- trigonal Sn3TiSSe7 (space group P3m1, No. 156): HSE06+D3 cell parameter a 3.730 Å, unit-cell parameter c 25.11 Å, D_calc 5.428 g/cm^3, mean NN distance 2.638 Å, shortest Se–neighbor distance in the first coordination shell 2.586 Å, longest Se–X distance (X = first-shell neighbor) 2.678 Å